Calculated properties

Task: estimate the DFT (r2SCAN) result for AgAuHgSiSeTe3 (P1).
Answer: calculated electronic band gap 0.44 eV

Q: What does DD-r2SCANH give for Li3MoO3F3 (R3) (at 1.5 GPa)?
A: The calculated electronic band gap is 7.56 eV.

Q: What does SCAN0 give for CsNaLiTaS4 (I-4) (under 1 GPa pressure)?
A: The calculated electronic band gap is 4.52 eV.

Q: What does hybrid DFT (HSE06) give for CoNiAu2Sn8 (I4/mmm)?
A: The calculated electronic band gap is 0.00 eV.